DFT results

clean Cu(111) surface versus an a-SiO<sub>2</sub> surface with 4.1 OH groups per nm², initial uptake of bis(tert-butylimido)bis(dimethylamido)molybdenum with no inhibitor, precursor pressure of 10 Pa / transition-state theory on optB88-vdW//r2SCAN+rVV10 (no better than guessing on published processes) (remark: r2SCAN+rVV10 missed its lab check on sticking probabilities; first steps on ideal surfaces, not a film's selectivity; one patch of a glass that a learned potential made; the limits are for a further step that takes 1 s or no time; the slab has a lower form; this approach missed its lab check on selectivity; uptake on SiO2 may be too high) / lower bound on log10 of the ratio of uptake rates, Cu(111) to SiO<sub>2</sub>, at 350 °C: -5.4